{"formula": "a-In–Ga–Zn–O with cation ratio In:Ga:Zn = 5:1:3", "case": "O atom (bonded to 3 In and 1 Zn; 3.51 Å from the defect) at interstitial H (charge -1; as a hydroxyl; nearest metals Zn at 2.4 Å, Zn at 2.5 Å, In at 2.5 Å, In at 2.9 Å and In at 3.3 Å)", "xc": "HSE06 on r2SCAN geometries", "remark": "such values missed their lab check; a learned potential made the glass; it may ionize in a larger cell; metals trap two of the electrons, and in HSE06 such forms are almost never as stable as charge +1; includes a lasting rearrangement of the glass", "quadrupole coupling C_Q of ¹⁷O [MHz]": 1.75}
{"formula": "a-InGaZnO₄ at a low density of 4.75 g/cm³", "case": "O atom (bonded to 1 Ga and 3 Zn at 1.96 to 2.08 Å), defect-free, quenched sample 4", "xc": "r2SCAN meta-GGA", "remark": "such values missed their lab check; a learned potential made the glass", "quadrupole coupling C_Q of ¹⁷O [MHz]": 1.61, "field-gradient asymmetry η": 0.72}
{"formula": "amorphous In-Zn-O with In:Zn = 1:3", "case": "O atom (bonded to 2 In and 2 Zn; 2.77 Å from the defect) at an O vacancy holding two H (charge 0; as two H on metals; the missing O was bonded to 1 In and 3 Zn; nearest metals Zn at 1.9 Å, Zn at 2.1 Å, Zn at 2.2 Å, In at 2.3 Å and Zn at 3.0 Å)", "xc": "HSE06 on r2SCAN geometries", "remark": "such values missed their lab check; a learned potential made the glass", "quadrupole coupling C_Q of ¹⁷O [MHz]": 1.79}
{"formula": "a-In–Ga–Zn–O with cation ratio In:Ga:Zn = 10:1:1", "case": "O atom (bonded to 4 In; 3.40 Å from the defect) at an O vacancy (charge 0; the missing O was bonded to 2 In and 1 Ga; nearest metals Ga at 1.8 Å, In at 2.1 Å, In at 2.6 Å, In at 3.1 Å and In at 3.2 Å)", "xc": "r2SCAN meta-GGA", "remark": "such values missed their lab check; a learned potential made the glass; it may ionize in a larger cell", "quadrupole coupling C_Q of ¹⁷O [MHz]": 3.07, "field-gradient asymmetry η": 0.68}
{"formula": "a-In–Ga–Zn–O with cation ratio In:Ga:Zn = 2:2:1", "case": "O atom (bonded to 2 In and 2 Ga; 3.96 Å from the defect) at interstitial H (charge -1; as H on metal; nearest metals Ga at 1.7 Å, Zn at 1.8 Å, Zn at 2.7 Å, Ga at 3.0 Å and Ga at 3.1 Å)", "xc": "LAK on r2SCAN geometries", "remark": "such values missed their lab check; a learned potential made the glass; usually not the lowest form at this charge", "quadrupole coupling C_Q of ¹⁷O [MHz]": -2.24}
{"formula": "a-In–Ga–Zn–O with cation ratio In:Ga:Zn = 4:2:3", "case": "O atom (bonded to 4 Zn; 2.54 Å from the defect) at interstitial H (charge -1; as H on metal; nearest metals In at 1.8 Å, Zn at 2.3 Å, In at 2.8 Å, Zn at 3.0 Å and Zn at 3.1 Å)", "xc": "HSE06 on r2SCAN geometries", "remark": "such values missed their lab check; a learned potential made the glass; usually not the lowest form at this charge", "quadrupole coupling C_Q of ¹⁷O [MHz]": -2.75}
{"formula": "amorphous In-Ga oxide (In:Ga = 3:1)", "case": "O atom (bonded to 3 In at 2.05 to 2.22 Å), defect-free, quenched sample 4", "xc": "r2SCAN with semicore states", "remark": "such values missed their lab check; a learned potential made the glass", "quadrupole coupling C_Q of ¹⁷O [MHz]": 6.00}
{"formula": "a-In–Ga–Zn–O with cation ratio In:Ga:Zn = 4:1:1", "case": "O atom (bonded to 3 In and 1 Ga; 3.86 Å from the defect) at an O vacancy holding one H (charge +1; as H on metal; the missing O was bonded to 4 In; nearest metals In at 2.0 Å, In at 2.3 Å, In at 2.6 Å, In at 2.6 Å and In at 3.5 Å)", "xc": "LAK on r2SCAN geometries", "remark": "such values missed their lab check; a learned potential made the glass", "quadrupole coupling C_Q of ¹⁷O [MHz]": -1.85}
{"formula": "a-In–Ga–Zn–O with cation ratio In:Ga:Zn = 2:1:3", "case": "O atom (bonded to 4 In; 3.75 Å from the defect) at an O vacancy (charge 0; the missing O was bonded to 2 In and 1 Zn; nearest metals Zn at 1.7 Å, In at 1.9 Å, In at 2.1 Å, In at 3.3 Å and Zn at 3.5 Å)", "xc": "r2SCAN meta-GGA", "remark": "such values missed their lab check; a learned potential made the glass; it may ionize in a larger cell", "quadrupole coupling C_Q of ¹⁷O [MHz]": -1.86, "field-gradient asymmetry η": 0.36}
{"formula": "a-In–Ga–Zn–O with cation ratio In:Ga:Zn = 2:1:1", "case": "O atom (bonded to 2 In and 2 Ga; 3.42 Å from the defect) at interstitial H (charge -1; as a hydroxyl; nearest metals In at 2.8 Å, In at 2.8 Å, In at 2.9 Å, In at 3.0 Å and In at 3.1 Å)", "xc": "HSE06 on r2SCAN geometries", "remark": "such values missed their lab check; a learned potential made the glass; it may ionize in a larger cell; metals trap two of the electrons, and in HSE06 such forms are almost never as stable as charge +1; includes a lasting rearrangement of the glass", "quadrupole coupling C_Q of ¹⁷O [MHz]": -2.84}
{"formula": "a-In–Ga–Zn–O with cation ratio In:Ga:Zn = 1:4:1", "case": "O atom (bonded to 2 Ga and 1 Zn at 1.83 to 2.06 Å), defect-free, quenched sample 1", "xc": "r2SCAN meta-GGA", "remark": "such values missed their lab check; a learned potential made the glass", "quadrupole coupling C_Q of ¹⁷O [MHz]": 4.20, "field-gradient asymmetry η": 0.68}
{"formula": "amorphous In-Ga-O with In:Ga = 2:1", "case": "O atom (bonded to 2 In and 1 Ga at 1.98 to 2.14 Å), defect-free, quenched sample 2", "xc": "r2SCAN meta-GGA", "remark": "such values missed their lab check; a learned potential made the glass", "quadrupole coupling C_Q of ¹⁷O [MHz]": 4.23, "field-gradient asymmetry η": 0.41}